Compound, Space group, Case, Functional, Remark, Result
Ta2WRu9, P4/mmm, "neutral V_Ru center (site 3 of 4), 48-atom host supercell", DFT (PBEsol), -, DOS near E_F (about ±0.4 eV) 1.039 states/eV per atom
TaWMo2, P4/mmm, -, HSE06 hybrid DFT, doubtful: it includes the strain energy of another functional's geometry, formation energy per atom -0.15 eV atom⁻¹
HfTiVSe6, Cm, "sheet, 2 layers", HISS, -, net spin moment 0.17 μ_B/atom
Fe5C2, C2/c, "(001) surface, 7.3 Å film", DFT (PBEsol), -, WF 4.59 eV